Calculated properties

[DFT (r2SCAN)] C2 Ge3 Pb1 (P3m1, #156), -0.75% (112̄0) biaxial strain: strain perpendicular to the (112̄0) plane = 0.431 %
[DFT (r2SCAN)] Sb4 Zr5 (P6₃/mcm, #193), -2% (112̄0) biaxial strain: strain perpendicular to the (112̄0) plane = 1.846 %
[hybrid DFT (HSE06)] Bi1 Ga1 Ni2 O6 (R3, #146), -2.4% (112̄0) biaxial strain: strain perpendicular to the (112̄0) plane = 2.030 %
[DFT (r2SCAN)] titanium aluminum carbide 312 MAX phase, -3% (112̄0) biaxial strain: strain perpendicular to the (112̄0) plane = 1.394 %
[DFT (r2SCAN)] vanadium aluminum carbide MAX phase (P6₃/mmc, #194), -0.8% (112̄0) biaxial strain: strain perpendicular to the (112̄0) plane = 0.475 %
[DFT (r2SCAN)] Bi2 Ga1 Hf3 Zr3 (P6̄2m, #189), +4.5% (112̄0) biaxial strain: strain perpendicular to the (112̄0) plane = -3.165 %
[DFT (r2SCAN)] Hg2 S3 Te1 Zn2 (R3m, #160), +0.5% (112̄0) biaxial strain: strain perpendicular to the (112̄0) plane = -0.566 %
[hybrid DFT (HSE06)] 2H-barium nickelate, +1% (112̄0) biaxial strain: strain perpendicular to the (112̄0) plane = -0.568 %
[DFT (r2SCAN)] Ta2V3W (R-3m), +2% biaxial strain in the (11-20) plane: strain perpendicular to the (112̄0) plane = -1.988 %
[hybrid DFT (HSE06)] ordered Cd₀.₁₂₅Zn₀.₈₇₅O (P3m1, #156), +2% (112̄0) biaxial strain: strain perpendicular to the (112̄0) plane = -2.047 %
[DFT (r2SCAN)] Co7 Rh1 (P6̄m2, #187), -2.4% (112̄0) biaxial strain: strain perpendicular to the (112̄0) plane = 4.599 %
[DFT (r2SCAN)] Hg3 Mg1 Se3 Te1 (P3m1, #156), +1.5% (112̄0) biaxial strain: strain perpendicular to the (112̄0) plane = -1.604 %
[DFT-PBEsol] Br3 Rb1 Ti1 (P6₃/mmc, #194), -0.8% (112̄0) biaxial strain: strain perpendicular to the (112̄0) plane = 0.638 %
[DFT-PBEsol] Rb3ErV2O8 (P-3m1), +2.4% biaxial strain in the (11-20) plane (remark: not the ground state): strain perpendicular to the (112̄0) plane = -0.965 %
[DFT (r2SCAN)] AlB2-type molybdenum diboride, +1.5% (112̄0) biaxial strain: strain perpendicular to the (112̄0) plane = -0.814 %
[DFT (r2SCAN)] Ti4InAs3 (P63/mmc), +2% biaxial strain in the (11-20) plane: strain perpendicular to the (112̄0) plane = -1.703 %